Task: estimate the PBEsol result for Ru substituting for Mo at a ⟨100⟩ edge dislocation in molybdenum (Im-3m, cubic) (Burgers vector b = ⟨100⟩, ξ = ⟨011⟩, glide on (011), linear defect density of 1 per 8.9 Å) (remark: the same calculation in r2SCAN missed its lab check in other metals).
Answer: segregation energy to the dislocation, sign chosen so that positive means attraction 1.19 eV

Task: estimate the r²SCAN result for Si-site V impurity at the basal 90° Shockley partial dislocation with C core in carborundum (P63mc, hexagonal) (4H polytype, Burgers vector 1/3⟨1-100⟩, line along ⟨11-20⟩, glide plane (0001), core structure: glide set, with the single-period reconstruction, one defect per 12.3 Å of line) (remark: this method missed its lab check in Si).
Answer: binding energy to the dislocation in charge state 0 (positive = attractive) 1.23 eV, binding energy to the dislocation in charge state +1 (positive = attractive) 1.15 eV and binding energy to the dislocation in charge state -1 (positive = attractive) 1.14 eV

Task: estimate the r²SCAN result for S_P at the In-core Lomer edge dislocation in indium(III) phosphide (F-43m, cubic) (Burgers vector 1/2⟨110⟩, line along ⟨110⟩, glide plane (001), core structure: 5/7 ring, one defect per 16.7 Å of line) (remark: this method missed its lab check in Si; includes the potential of a charged line, which depends on the cell; the crystal between the cell's cores is strongly sheared).
Answer: defect–dislocation interaction energy, attraction counted as positive, Fermi energy 0.37 eV above the valence band edge 0.85 eV and defect–dislocation interaction energy, attraction counted as positive, Fermi energy 0.61 eV above the valence band edge 0.85 eV

Task: estimate the HSE06 on r2SCAN geometries result for Si on P's site at the P core of the Lomer edge dislocation in GaP (F-43m) (Burgers vector 1/2⟨110⟩, line along ⟨110⟩, glide plane (001), core structure: 5/7 ring, one defect per 15.4 Å of line) (remark: the same calculation in r2SCAN missed its lab check in Si; includes the potential of a charged line, which depends on the cell; the crystal between the cell's cores is strongly sheared).
Answer: binding energy to the dislocation in charge state -1 (positive = attractive) 1.01 eV

Task: estimate the PBEsol result for 1/2⟨111⟩ screw dislocation with an Nb interstitial in niobium metal (Im-3m, cubic) (slip vector 1/2⟨111⟩, line sense along ⟨111⟩, one defect per 8.5 Å of dislocation length) (remark: the same calculation in r2SCAN missed its lab check in other metals; may not be converged with the cell's size).
Answer: segregation energy to the dislocation, sign chosen so that positive means attraction 0.56 eV

Task: estimate the r²SCAN result for V_Ga at the As core of the full 60° dislocation in gallium(III) arsenide (F-43m, cubic) (Burgers vector 1/2⟨110⟩, line along ⟨110⟩, glide plane (111), core structure: glide set, with a 5/7 ring and a single period, one defect per 16.0 Å of line) (remark: this method missed its lab check in Si).
Answer: binding energy to the dislocation in charge state 0 (positive = attractive) 2.22 eV

Q: What does r²SCAN give for Ge substituting for Al at the Sb core of a 30° Shockley partial in aluminium antimonide (F-43m, cubic) (Burgers vector 1/6⟨112⟩, line along ⟨110⟩, glide plane (111), core structure: glide set, with its core atoms paired along the line, one defect per 17.5 Å of line) (remark: this method missed its lab check in Si; the core shifts or is rebuilt, so it depends on the defects' spacing; includes the potential of a charged line, which depends on the cell)?
A: The segregation energy from the bulk (charge state +1) to the dislocation core (charge state -1), Fermi level at mid-gap, sign chosen so that positive means attraction is 0.41 eV, the binding energy to the dislocation in charge state +1 (positive = attractive) is 0.02 eV and the binding energy to the dislocation in charge state -1 (positive = attractive) is 1.13 eV.

Q: What does r2SCAN on PBEsol geometries give for S_i at the pure edge dislocation, b = (1/2)⟨110⟩, in elemental silver (Fm-3m, cubic) (slip vector 1/2⟨110⟩ on (111), line sense along ⟨112⟩, one defect per 9.9 Å of dislocation length) (remark: this method missed its lab check)?
A: The segregation energy to the dislocation, sign chosen so that positive means attraction is 1.13 eV.

Task: estimate the HSE06 on r2SCAN geometries result for Si substituting for As at the Al core of a 30° Shockley partial in aluminium arsenide (F-43m, cubic) (Burgers vector 1/6⟨112⟩, line along ⟨110⟩, glide plane (111), core structure: glide set, with its core atoms paired along the line, one defect per 16.1 Å of line) (remark: the same calculation in r2SCAN missed its lab check in Si; includes the potential of a charged line, which depends on the cell).
Answer: segregation energy from the bulk (charge state -1) to the dislocation core (charge state +1), Fermi level at mid-gap, sign chosen so that positive means attraction 0.42 eV and binding energy to the dislocation in charge state -1 (positive = attractive) 0.05 eV

Task: estimate the r²SCAN result for silver replacing germanium at the Shockley partial of 90° character in germanium (Fd-3m, cubic) (Burgers vector 1/6⟨112⟩, line along ⟨110⟩, glide plane (111), core structure: glide set, with the single-period reconstruction, one defect per 16.1 Å of line) (remark: this method missed its lab check in Si).
Answer: defect–dislocation interaction energy, attraction counted as positive, Fermi energy 0.02 eV above the valence band edge 1.33 eV and defect–dislocation interaction energy, attraction counted as positive, Fermi energy 0.25 eV above the valence band edge 1.36 eV

Q: What does r²SCAN give for Na replacing Ga at an edge-type threading dislocation with an a-type Burgers vector in gallium(III) nitride (P63mc, hexagonal) (Burgers vector 1/3⟨11-20⟩, line along [0001], glide plane (1-100), core structure: 8 ring, one defect per 10.4 Å of line) (remark: this method missed its lab check in Si; the clean core has a lower form, which was corrected for; the core shifts or is rebuilt, so it depends on the defects' spacing)?
A: The defect–dislocation interaction energy, attraction counted as positive, Fermi energy 0.5 eV above the valence band edge is 3.15 eV and the defect–dislocation interaction energy, attraction counted as positive, Fermi energy 2.03 eV above the valence band edge is 2.37 eV.

Q: What does r²SCAN give for Al-site Ni at an a+c mixed threading dislocation (TMD) in aluminium nitride (P63mc, hexagonal) (b = (1/3)⟨11-23⟩, u = [0001], gliding on (1-100), lowest-energy core of those found, linear defect density 1/(10.0 Å)) (remark: this method missed its lab check in Si; may not be converged with the cell's size)?
A: The binding energy to the dislocation in charge state -1 (positive = attractive) is 1.90 eV, the binding energy to the dislocation in charge state 0 (positive = attractive) is 1.96 eV and the binding energy to the dislocation in charge state -2 (positive = attractive) is 3.17 eV.